Q: What does DFT (LDA) give for the (110) facet of Al1 H4 Li1 (space group P$\bar{4}$3m, #215) (14.2 Å slab)?
A: The electron affinity χ is 3.70 eV.

Task: estimate the DFT (LDA) result for the (001) facet of β-Ga$_{2}$O$_{3}$ (22.6 Å slab).
Answer: electron affinity χ 6.11 eV
When Ga2O3 (C2/m) is measured, the electron affinity is 4 eV.